Formula  Method  n(0)  Optical permittivity ε_opt  Refractive index at 589 nm  Birefringence Δn at long wavelengths  Optical anisotropy Δn (589 nm)  Direct absorption edge (α = 1 μm⁻¹) [eV]
yavapaiite-type BaMoO8P2  r2SCAN+U shifted to the HSE06 gap  1.81  3.29  1.86  0.108  0.136  3.35